{"compound": "WO2F2", "space_group": "Cmcm", "system": "2D form, 3L", "method": "rev-vdW-DF2", "electron affinity [eV]": 6.56}
{"compound": "MgZnSe2", "space_group": "P3m1", "system": "(11-20) surface, 4.1 Å film", "method": "PBEsol", "ionization energy [eV]": 6.25}
{"compound": "ordered Hf0.5Ti0.5O2 (100)", "space_group": "P2_1", "system": "4.9 Å thin film", "method": "PBEsol", "electron affinity [eV]": 4.65}
{"compound": "ordered Sn0.5Ge0.25Si0.25 (110)", "space_group": "C2/m", "system": "film thickness: 6.1 Å, termination: H", "method": "revPBE", "electron affinity [eV]": 3.28}
{"compound": "corundum-type Ti2O3 (0001)", "space_group": "R-3c", "system": "6.9 Å thin film", "method": "PBEsol", "mean distance to the nearest neighbour [Å]": 1.908, "distance between the film's outermost nuclei [Å]": 5.525, "shortest distance between two atoms [Å]": 1.816}
{"compound": "wurtzite BeO (10-10)", "system": "11.7 Å thin film", "method": "PW91", "electron affinity [eV]": 1.41, "expt.": "BeO (P63mc): electron affinity = 1.5 eV"}
{"compound": "Hf2LaKO6 (100)", "space_group": "I-42m", "system": "5.7 Å thin film", "method": "PBEsol", "electron affinity [eV]": 1.56}
{"compound": "AgNO2", "space_group": "Imm2", "system": "C substituting for N, 1 in 8", "method": "rVV10", "substitution energy [eV]": -1.31}
{"compound": "La2CuAl7", "space_group": "P4mm", "system": "Ag substituting for Cu, 1 in 4", "method": "PBEsol", "density of states within about 0.4 eV of the Fermi level [states/eV per atom]": 0.384}
{"compound": "Cu3InSc2O6", "space_group": "C2/m", "method": "MACE-MPA-0+D3(BJ) (machine-learned potential)", "volume [Å³ per atom]": 13.3}
{"compound": "corundum-type In2O3", "space_group": "R-3c", "system": "(0001) surface, 9.7 Å film", "method": "HSE06@PBE", "electron affinity [eV]": 4.92, "expt.": "In2O3 (Ia-3): electron affinity = 4.45 eV"}
{"compound": "TaTiGe2Si2 (100)", "space_group": "C2", "system": "6.4 Å thin film", "method": "PBE", "remark": "doubtful: it includes the strain energy of another functional's geometry", "surface energy [J/m²]": 1.70}
{"compound": "MgInAlO4", "space_group": "R3m", "system": "(11-20) surface, 8.3 Å film", "method": "PBE+D3(BJ)", "electron affinity [eV]": 3.83}
{"compound": "MoNbSe3Te", "space_group": "P3m1", "system": "Se-site As (site 1 of 3), site fraction 1/12", "method": "MACE-MPA-0 (machine-learned potential)", "remark": "doubtful: it includes the strain energy of another functional's geometry", "substitution energy [eV]": 1.48}
{"compound": "CdHgSTe", "space_group": "Pmm2", "system": "P substituting for Te, 25% P", "method": "PBEsol", "lattice constant a [Å]": 4.298, "lattice constant b [Å]": 4.203, "lattice constant c [Å]": 6.247, "mean distance from the doped site to its 4 nearest neighbours [Å]": 2.489, "change in volume per atom [%]": -4.577}
{"compound": "Sc2YLaO6 (010)", "space_group": "Cm", "system": "5.2 Å thin film", "method": "PBEsol", "electron affinity [eV]": 1.55}